First-principles data

Calculations on the Cu_i–Mg_Al pair in alpha-aluminum oxide [R-3c] with PBE0 (remark: Mg_Al–Cu_i(+2) can rearrange into a lower defect; Mg_Al–Cu_i can rearrange into a lower defect) yield an ε(2+/1+) − Ev of 1.59 eV.
Calculations on F on Se's site in AgMg2AlSe4 [I-42m] with HSE06 yield an ε(1+/1-) − Ev of 2.14 eV and an Ec − ε(1+/1-) of 0.77 eV.
Calculations on the point defect Al_N in β-Ca3Al2N4 (8f site at (0.12, 0.32, 0.02)) with DD-RSH-CAM yield an ε(1+/0) − Ev of 2.17 eV, an Ec − ε(1+/0) of 2.32 eV, an ε(0/1-) − Ev of 2.88 eV, an Ec − ε(0/1-) of 1.61 eV, an ε(1-/2-) − Ev of 3.56 eV and an Ec − ε(1-/2-) of 0.93 eV.
With HSE06, we obtain for N vacancy in GaAl2N3 [Cm] (site 2a at 0.85 0 0.82) (remark: further charges may be stable) an ε(3+/1+) − Ev of 0.62 eV, an Ec − ε(3+/1+) of 4.07 eV, an ε(1+/0) − Ev of 3.63 eV, an Ec − ε(1+/0) of 1.05 eV, an ε(0/1-) − Ev of 3.88 eV and an Ec − ε(0/1-) of 0.80 eV.
Calculations on the point defect O_N in Sr3BiN [Pm-3m] with DD-RSH-CAM yield an ε(1+/0) − Ev of 0.96 eV and an Ec − ε(1+/0) of 0.00 eV.
Calculations on the point defect Si_i in Al2SiTe [I-42d] with r2SCAN+rVV10 with HSE06 band edges yield an ε(2+/1+) − Ev of 0.62 eV, an Ec − ε(2+/1+) of 0.96 eV, an ε(1+/0) − Ev of 0.96 eV and an Ec − ε(1+/0) of 0.62 eV.
With HSE06, we obtain for the point defect H_i in RuAsTe [P2_1/c] (remark: further charges may be stable) an ε(1+/1-) − Ev of 1.60 eV and an Ec − ε(1+/1-) of 0.04 eV.
With HSE06, we obtain for the V_Ca–Y_Ca pair in calcium fluoride (CaF2) [Fm-3m] an ε(0/1-) − Ev of 1.53 eV and an Ec − ε(0/1-) of 7.92 eV.
With HSE06, we obtain for interstitial Ca in orthorhombic CaTiO3 [Pnma] (remark: By its imaginary polar vibration the perfect crystal would distort at 0 K, and these numbers are for the undistorted form) an ε(2+/1+) − Ev of 3.92 eV, an Ec − ε(2+/1+) of 0.00 eV, an ε(1+/0) − Ev of 3.92 eV and an Ec − ε(1+/0) of 0.00 eV.
Calculations on the point defect V_Zn in CdZnTe2 [P3m1] with r2SCAN+rVV10 with HSE06 band edges yield an ε(0/1-) − Ev of 0.17 eV, an Ec − ε(0/1-) of 1.52 eV, an ε(1-/2-) − Ev of 0.30 eV and an Ec − ε(1-/2-) of 1.39 eV.
Calculations on Ge on La's site next to a vacancy of O in hexagonal La2O3 [P-3m1] with r²SCAN yield an ε(3+/1+) − Ev of 2.08 eV, an ε(1+/1-) − Ev of 3.37 eV and an ε(1-/3-) − Ev of 3.57 eV.
Calculations on the point defect Mg_Ga in Ga3AlO6 [P-1] (Wyckoff position 2i (0.08, 0.32, 0.19)) with r2SCAN with HSE06 band edges (remark: further charges may be stable) yield an ε(0/1-) − Ev of 1.33 eV and an Ec − ε(0/1-) of 3.30 eV.
With r2SCAN with HSE06 band edges, we obtain for the point defect Ga_Zn in ZnGaON [Pca2_1] an ε(1+/0) − Ev of 2.65 eV and an Ec − ε(1+/0) of 0.03 eV.
With DD-RSH-CAM, we obtain for S vacancy in PrHo3S6 [P21/m] (site 2e at 0.48 0.25 0.11) (remark: further charges may be stable; 4f levels left out) an ε(2+/1+) − Ev of 1.93 eV, an Ec − ε(2+/1+) of 0.16 eV, an ε(1+/0) − Ev of 2.05 eV and an Ec − ε(1+/0) of 0.04 eV.
With HSE06, we obtain for interstitial H in Ga7AlAs8 [F-43m] an ε(1+/1-) − Ev of 0.87 eV and an Ec − ε(1+/1-) of 0.59 eV.
Calculations on Pr vacancy in Pr5Si2O8(SeO3)3F [P-1] (site 2i at 0.35 0.47 0.26) with HSE06 (remark: 4f levels left out) yield an ε(1-/3-) − Ev of 1.97 eV and an Ec − ε(1-/3-) of 3.61 eV.
Calculations on the B_C–Al_Si pair in 3C-silicon carbide [F-43m] with r²SCAN yield an ε(0/1-) − Ev of 0.64 eV and an ε(1-/2-) − Ev of 1.69 eV.
With DD-RSH-CAM, we obtain for the point defect V_O in Bi3O2S3 [I4/mmm] an ε(2+/1+) − Ev of 0.77 eV, an Ec − ε(2+/1+) of 0.00 eV, an ε(1+/0) − Ev of 0.77 eV and an Ec − ε(1+/0) of 0.00 eV.
With HSE06, we obtain for the point defect S_P in BaPt2P3 [P2_1/c] (4e site (0.07, 0.12, 0.57)) an ε(1+/0) − Ev of 0.46 eV and an Ec − ε(1+/0) of 0.01 eV.
With HSE06, we obtain for C on N's site in Mg2InPN4 [Pmn21] (site 2a at 0 0.39 0.08) an ε(1+/0) − Ev of 0.60 eV, an Ec − ε(1+/0) of 2.62 eV, an ε(0/1-) − Ev of 1.89 eV and an Ec − ε(0/1-) of 1.33 eV.
With HSE06, we obtain for the point defect Pb_Bi in LaBiCu2O2S2 [P4mm] an ε(0/1-) − Ev of 0.02 eV and an Ec − ε(0/1-) of 1.40 eV.
With r2SCAN with HSE06 band edges, we obtain for Na on Te's site in Na2Te2O5 [C2/c] (site 8f at 0.06 0.5 0.18) (remark: further charges may be stable) an ε(1+/1-) − Ev of 1.32 eV, an Ec − ε(1+/1-) of 2.77 eV, an ε(2-/3-) − Ev of 3.01 eV and an Ec − ε(2-/3-) of 1.08 eV.
Calculations on the V_Se–Cl_Se pair in 2H-tungsten diselenide [P6_3/mmc] with r²SCAN yield an ε(1+/0) − Ev of 0.46 eV and an ε(0/1-) − Ev of 0.99 eV.
With HSE06, we obtain for the point defect Cl_S in Ba2TiS4 [Pnma] (4c lattice site at (0.02, 0.25, 0.91) in reduced coordinates) (remark: further charges may be stable) an ε(1+/0) − Ev of 2.26 eV and an Ec − ε(1+/0) of 0.70 eV.